First-principles data

We ran ωB97M-V//ωB97X-D3(BJ) on the gas-phase reaction TaFCl3⁻ → TaFCl2⁻ + Cl (remark: not checked against measurements; spin-contaminated) and found that its dissociation energy D_0 is 5.05 eV.
When the gas-phase dissociation ZnPh2⁻ → ZnPh⁻ + Ph is calculated with ωB97M-V//ωB97X-D3(BJ) (remark: not checked against measurements; the ion is at best metastable), the dissociation energy D_0 is 2.37 eV.
We ran ωB97M-V//ωB97X-D3(BJ) on the unimolecular decomposition PbCl4⁻ → Cl⁻ + PbCl3 in vacuum (remark: not checked against measurements) and found that its dissociation energy D_0 is 2.70 eV.
We ran ωB97M-V//ωB97X-D3(BJ) on the gas-phase dissociation Ir(MeCp)(C2H4)2⁻ → Ir(MeCp)(C2H4)⁻ + C2H4 (remark: not checked against measurements; the ion is at best metastable) and found that its dissociation energy D_0 is 0.60 eV.
When the gas-phase dissociation OsO2Cl2⁻ → OsOCl2⁻ + O is calculated with ωB97M-V//ωB97X-D3(BJ) (remark: not checked against measurements), the dissociation energy D_0 is 5.00 eV.
When the unimolecular decomposition Ni(C2H4)(CO)⁻ → CO + Ni(C2H4)⁻ in vacuum is calculated with ωB97M-V//ωB97X-D3(BJ) (remark: not checked against measurements; the double hybrid and the other functionals disagree), the dissociation energy D_0 is 2.03 eV.
When the gas-phase dissociation HfEt(NMe2)2⁻ → Hf(NMe2)2⁻ + C2H5 is calculated with ωB97M-V//ωB97X-D3(BJ) (remark: not checked against measurements; more diffuse functions might bind the anion more), the dissociation energy D_0 is 2.92 eV.
When the gas-phase dissociation YCl3(C2H4)⁻ → YCl3⁻ + C2H4 is calculated with ωB97M-V//ωB97X-D3(BJ) (remark: not checked against measurements), the dissociation energy D_0 is 1.18 eV.
We ran ωB97M-V//ωB97X-D3(BJ) on the gas-phase dissociation InHBr2⁻ → InHBr⁻ + Br (remark: not checked against measurements) and found that its dissociation energy D_0 is 2.87 eV.
When the gas-phase dissociation SeCl(NEtMe)⁺ → SeCl + NEtMe⁺ (rearranged) is calculated with ωB97M-V//ωB97X-D3(BJ) (remark: not checked against measurements; the ion is at best metastable), the dissociation energy D_0 is -0.58 eV.
We ran ωB97M-V//ωB97X-D3(BJ) on gas-phase decomposition of the CoO(OH)2⁻ anion to OH⁻ and neutral CoO(OH) (remark: not checked against measurements; the double hybrid and the other functionals disagree) and found that its dissociation energy D_0 is 3.69 eV.
We ran ωB97M-V//ωB97X-D3(BJ) on the gas-phase dissociation NClBr⁻ (in loosely held pieces) → NBr⁻ (as loosely held pieces) + Cl (remark: not checked against measurements) and found that its dissociation energy D_0 is 3.12 eV.
We ran ωB97M-V//ωB97X-D3(BJ) on the unimolecular decomposition RhI2⁻ → I⁻ + RhI in vacuum (remark: not checked against measurements) and found that its dissociation energy D_0 is 2.55 eV.
We ran ωB97M-V//ωB97X-D3(BJ) on the gas-phase dissociation Ge(tBu)Cl3⁻ → Ge(tBu)Cl2⁻ + Cl (remark: not checked against measurements) and found that its dissociation energy D_0 is 2.35 eV.
We ran ωB97M-V//ωB97X-D3(BJ) on the gas-phase dissociation Ir(C5Me5)(cod)⁺ → Ir(C5Me5) + cod⁺ (cod: 1,5-cyclooctadiene) (remark: not checked against measurements; a ground state's spin is unsure) and found that its dissociation energy D_0 is 7.53 eV.
We ran ωB97M-V//ωB97X-D3(BJ) on the gas-phase reaction SnH3(OH)⁻ → SnH2(OH)⁻ + H (remark: not checked against measurements; the ion is at best metastable) and found that its dissociation energy D_0 is 0.99 eV.